CdAl2SnN4 in Pmn21 | r2SCAN+rVV10 | formation enthalpy -0.77 eV per atom
tetragonal LuLiO2 in I4_1/amd, tetragonal | DFT-HSE06 | formation enthalpy -3.02 eV per atom
monoclinic SnPbGeTe3 in Cm, monoclinic | r2SCAN+rVV10 | formation enthalpy -0.25 eV per atom
MgBe2S3 in Cc | r2SCAN+rVV10 | formation enthalpy -1.32 eV per atom
trigonal lead niobate in P-3, trigonal | DFT-r2SCAN | formation enthalpy -2.60 eV per atom
monoclinic GaHg2C in P2_1/c, monoclinic | DFT-r2SCAN | formation enthalpy 0.05 eV per atom
Li2BC in P-6m2 | DFT-r2SCAN | formation enthalpy -0.32 eV per atom
Ca2ZnFeSi4O12 in C2 | r2SCAN+U | formation enthalpy -2.94 eV per atom